Calculated properties

* BaIn2Ga2 (I4/mmm): AM05 electronic density of states near the Fermi level (within about 0.2 eV) 0.244 states/eV per atom
* full-Heusler MnFe2Si, +3.6% [110]/[001] shear strain: HSE06 (remark: doubtful: the cells may be in different spin or electronic states, so their differences needn't come from the stated change) electronic density of states near the Fermi level (within about 0.2 eV) 0.360 states/eV per atom, spin polarisation of the electronic states near the Fermi level -29.09 %, maximum spin magnetic moment on a single atom 3.733 μB, strain energy per atom -84.33 meV/atom, shear stress -4.061 GPa